Computed values

Compound & Space group & Case & Method & Remark & Result \\
\hline
cubic Ba2PdHfO6 & No. 225 & positive charge carriers (holes) & HSE06+SOC & - & highest power factor over relaxation time (300 K) 20 ×10¹⁰ W/(m K² s); highest power factor over relaxation time (600 K) 43 ×10¹⁰ W/(m K² s); highest power factor over relaxation time (900 K) 53 ×10¹⁰ W/(m K² s) \\
rhombohedral CdIn4As4Se & No. 160 & positive charge carriers (holes) & r2SCAN+SOC & The undoped crystal's own electrons and holes change the coefficient by 10 μV/K or more up to 10¹⁸ per cm³ at 300 K, up to 10¹⁹ at 600 K and up to 10²⁰ at 900 K, and the second set's often at heavier doping and lower temperature too. Those values, of which some even have their sign reversed, hang on the gap, and on giving electrons and holes the same relaxation time. r2SCAN usually makes a gap too narrow. HSE06 gives these bands a gap of 0.35 eV & highest power factor over relaxation time (with a coefficient of at least 100 microvolt per K, 300 K) 1.9 ×10¹⁰ W/(m K² s) \\
monoclinic Bi2(SO4)3 & No. 15 & positive charge carriers (holes) & HSE06+SOC & - & highest power factor over relaxation time (600 K) 18 ×10¹⁰ W/(m K² s); highest power factor over relaxation time (900 K) 18 ×10¹⁰ W/(m K² s) \\
half-Heusler TiPtSn & F-43m & holes & HSE06+SOC & - & highest power factor over relaxation time (300 K) 13 ×10¹⁰ W/(m K² s); highest power factor over relaxation time (600 K) 36 ×10¹⁰ W/(m K² s); highest power factor over relaxation time (900 K) 63 ×10¹⁰ W/(m K² s) \\
Ba2HfSe4 & I4/mmm & holes & HSE06+SOC & - & highest power factor over relaxation time (with a coefficient of at least 100 microvolt per K, 300 K) 18 ×10¹⁰ W/(m K² s) \\
triclinic SrBi6V4O20 & No. 2 & mobile electrons & r2SCAN+SOC & The electrons are so heavy that they may hop rather than move in bands, which the calculation assumes & highest power factor over relaxation time (600 K) 5.0 ×10¹⁰ W/(m K² s); highest power factor over relaxation time (900 K) 5.2 ×10¹⁰ W/(m K² s) \\
monoclinic ordered CuAlTe0.5S1.5 & No. 5 & positive charge carriers (holes) & HSE06+SOC & - & highest power factor over relaxation time (300 K) 24 ×10¹⁰ W/(m K² s); highest power factor over relaxation time (600 K) 45 ×10¹⁰ W/(m K² s); highest power factor over relaxation time (900 K) 53 ×10¹⁰ W/(m K² s) \\
cubic (NH4)2NaInF6 & No. 225 & positive charge carriers (holes) & HSE06+SOC & The holes are so heavy that they may hop rather than move in bands, which the calculation assumes & highest power factor over relaxation time (300 K) 20 ×10¹⁰ W/(m K² s) \\